Computed values

| Crystal | Symmetry | Case | Theory | Maximum directional κ_lat at T = 300 K from the phonon BTE with PBEsol force constants [W/(m·K)] | Average lattice thermal conductivity of the isotopically pure crystal at 300 K (BTE, PBEsol) [W/(m·K)] | Proportion of heat-carrying phonon scattering caused by 4-phonon interactions at 300 K (Peierls-Boltzmann equation, DFT-PBEsol) [%] | MFP above which phonons contribute half of κ_L at 300 K from the Boltzmann transport equation with PBEsol [nm] | PBEsol lattice thermal conductivity κ_a at T = 300 K from the Peierls–Boltzmann equation [W/(m·K)] | b-axis lattice thermal conductivity κ_lat at 300 K (PBEsol, phonon BTE) [W/(m·K)] |
|---|---|---|---|---|---|---|---|---|---|
| Mg1 N6 Zr4 | C2/m | temperature: 300 | DFT (PBEsol) | 7.44 | 6.11 | 19.4 | 33.6 | 6.77 | 4.18 |
| As2 Mg1 Zn2 | P-3m1 | temperature: 300 | DFT (PBEsol) | 2.95 | 2.65 | 14.0 | 12.6 | 2.95 | 2.95 |